When a Zn atom (bonded to 3 O and 1 H; to 4 O without the defect; 1.70 Å from the defect) at an O vacancy holding two H (charge +2; as one H on metal and a hydroxyl; the missing O was bonded to 1 In, 1 Ga and 2 Zn; nearest metals Ga at 1.9 Å, Zn at 2.1 Å, Zn at 2.5 Å, In at 2.6 Å and Ga at 3.5 Å) in a-InGaZnO4 cooled at a rate of 3 × 10¹² K/s is calculated with r2SCAN (remark: not checked against measurements; a learned potential made the glass; includes a lasting rearrangement of the glass; without the cell's charged background, about 0.2 eV higher per unit of positive charge; with the core hole its sign may differ), the initial-state Zn 1s binding-energy shift (relative to its element's mean in the defect-free film) is 0.44 eV and the initial-state Zn 1s binding-energy shift (relative to the same atom without the defect) is 0.46 eV.